Computed values

| compound | system | functional | remark | result |
|---|---|---|---|---|
| fragmentation of surface-bound Mo(C₆H₆)₂(NH₃) into surface-bound Mo(C₆H₆)(NH₃) and C₆H₆ on the (001) face of beta-Mo₂N terminated by molybdenum and nitrogen | - | harmonic transition-state theory on RPBE//rev-vdW-DF2 | an adsorbate's ring lies on the surface, and has nearly left its metal | 200 °C forward rate constant, log10(k/s⁻¹) 7.7; 300 °C forward rate constant, log10(k/s⁻¹) 8.8; 400 °C forward rate constant, log10(k/s⁻¹) 9.6 |
| reaction PtCl2(CO)2* + Si* → PtCl(CO)2* + SiCl* on Si-terminated PtSi(011) (axes b < a < c) precovered with 15.8 Si per nm² | 1.58 nm² cell | harmonic transition-state theory on rev-vdW-DF2 | this method missed its lab check on clean surfaces' barriers; the surface itself rearranges; an adsorbed state may be short-lived; the search may have missed a lower arrangement of the layer; a lower path, on which other bonds change too, may exist; the barrier may be too low, as DFT didn't follow the whole path; DFT didn't follow the whole path; may be too fast, as any rise to the separated fragments isn't counted; further bonds break past the saddle | log10 of the forward reaction rate per site in s⁻¹ at unit coverages and 200 °C 1.8; log10 of the forward reaction rate per site in s⁻¹ at unit coverages and 300 °C 3.8; log10 of the forward reaction rate per site in s⁻¹ at unit coverages and 400 °C 5.2 |
| reaction Cu(cod)* → Cu(cyclo[CH2CH2CHCHCH2CHCHCH])* + H* on Al/Cu-terminated θ-CuAl2(101) | cod: 1,5-cyclooctadiene | harmonic transition-state theory on RPBE//rev-vdW-DF2 | - | 200 °C forward rate constant, log10(k/s⁻¹) 0.4; 300 °C forward rate constant, log10(k/s⁻¹) 2.4; 400 °C forward rate constant, log10(k/s⁻¹) 3.8; log10 of the reverse rate constant in s⁻¹ at 300 °C, per site at unit coverages 4.0 |
| reaction AlH(EtCp)* → Al(EtCp)* + H* on Al/Co-terminated CoAl(110) | - | harmonic transition-state theory on rev-vdW-DF2 | this method missed its lab check on barriers; an adsorbate's ring lies on the surface, and has nearly left its metal | 200 °C forward rate constant, log10(k/s⁻¹) 12.9; 300 °C forward rate constant, log10(k/s⁻¹) 12.9; 400 °C forward rate constant, log10(k/s⁻¹) 13.0 |
| CH₃CH(CH₃)OH* → CH₃CH(CH₂)OH* + H* on Ir(111) with 2.5 Me-amd per nm² | 1.61 nm² cell, Me-amd: N,N'-dimethylacetamidinate | harmonic transition-state theory on optB88-vdW//rev-vdW-DF2 | the same calculation in rev-vdW-DF2 missed its lab check on clean surfaces' barriers; may be too fast, as any rise to the separated fragments isn't counted | 200 °C forward rate constant, log10(k/s⁻¹) 1.1; 300 °C forward rate constant, log10(k/s⁻¹) 3.0; 400 °C forward rate constant, log10(k/s⁻¹) 4.4 |
| reaction RuCl₂(CO)₃* → RuCl(CO)₃* + Cl* on Al-terminated RuAl(100) precovered with 1.9 CH₃CH(CH₂)CH₃ per nm² | 1.07 nm² cell | harmonic transition-state theory on rev-vdW-DF2 | this method missed its lab check on clean surfaces' barriers; it may split as it lands; no saddle was found on the path; may be too fast, as any rise to the separated fragments isn't counted | 200 °C forward rate constant, log10(k/s⁻¹) 13.0; 300 °C forward rate constant, log10(k/s⁻¹) 13.1; 400 °C forward rate constant, log10(k/s⁻¹) 13.1 |
| the reaction Ti(N(CH3)2)2Cl2* → Ti(N(CH3)2)2Cl* + Cl* on Al-terminated Al3Ti(110) precovered with 7.1 CH3 per nm² | 1.4 nm² cell | harmonic transition-state theory on optB88-vdW//rev-vdW-DF2 | the same calculation in rev-vdW-DF2 missed its lab check on clean surfaces' barriers; an adsorbed state may be short-lived; the layer has a lower arrangement that the search missed; the layer rearranges into a higher form than its reference, and a lower one may exist; the search may have missed a lower arrangement of the layer; the layer is metastable; only an estimate, as no saddle converged; may be too fast, as any rise to the separated fragments isn't counted | 200 °C forward rate constant, log10(k/s⁻¹) 3.5; 300 °C forward rate constant, log10(k/s⁻¹) 5.0; 400 °C forward rate constant, log10(k/s⁻¹) 5.9 |
| reaction Cu(Cp)* → Cu(cyclo[CCHCHCHCH])* + H* on Al/Cu-terminated η2-CuAl(001) (axes b < c < a) | - | harmonic transition-state theory on optB88-vdW//rev-vdW-DF2 | the same calculation in rev-vdW-DF2 missed its lab check on barriers | 200 °C forward rate constant, log10(k/s⁻¹) -0.2; 300 °C forward rate constant, log10(k/s⁻¹) 2.0; 400 °C forward rate constant, log10(k/s⁻¹) 3.5; log10 of the reverse rate constant in s⁻¹ at 300 °C, per site at unit coverages 2.5 |
| reaction cyclo[C(CH3)CH(Si)CHCHCH]* → (MeCp)* + Si* on Sc/Si-terminated ScSi(010) (axes c < a < b) | - | harmonic transition-state theory on rev-vdW-DF2 | this method missed its lab check on barriers; no saddle, as the path falls straight to the products | 200 °C forward rate constant, log10(k/s⁻¹) 11.6; 300 °C forward rate constant, log10(k/s⁻¹) 11.7; 400 °C forward rate constant, log10(k/s⁻¹) 11.8; log10 of the reverse rate constant in s⁻¹ at 300 °C, per site at unit coverages -0.6 |
| the reaction Si3H8* → SiH3SiH2* + SiH3* on Si-terminated MnP-type RhSi(011) (axes b < a < c) precovered with 4.4 CH2CHCH2 per nm² | 1.58 nm² cell | harmonic transition-state theory on RPBE//rev-vdW-DF2 | no saddle, and the path may rise further; the reactant is unbound in this method, so this means little | 200 °C forward rate constant, log10(k/s⁻¹) -14.9; 300 °C forward rate constant, log10(k/s⁻¹) -9.8; 400 °C forward rate constant, log10(k/s⁻¹) -6.3 |
| F loss from MoF₅* to give MoF₄* and F* on the Si-terminated (110) facet of Mo₃Si already carrying 17.7 Si adatoms per nm² | 1.35 nm² cell | harmonic transition-state theory on RPBE//rev-vdW-DF2 | the surface itself rearranges; the barrier may be too high, as the path starts above the reactants' lowest state; the search may have missed a lower arrangement of the layer; the barrier may be too low, as DFT didn't follow the whole path | 200 °C forward rate constant, log10(k/s⁻¹) 10.2; 300 °C forward rate constant, log10(k/s⁻¹) 10.6; 400 °C forward rate constant, log10(k/s⁻¹) 11.0; log10 of the reverse rate constant in s⁻¹ at 300 °C, per site at unit coverages 1.6 |
| (CH₃)₃CNH₂(ads) → CH₃C(CH₂)(CH₃)NH₂(ads) + H(ads) on Ru(0001) with 0.6 nm⁻² of preadsorbed para-cymene | 1.59 nm² cell, cymene: p-cymene | harmonic transition-state theory on rev-vdW-DF2 | this method missed its lab check on clean surfaces' barriers; may be too fast, as any rise to the separated fragments isn't counted | 200 °C forward rate constant, log10(k/s⁻¹) 6.5; 300 °C forward rate constant, log10(k/s⁻¹) 7.5; 400 °C forward rate constant, log10(k/s⁻¹) 8.2 |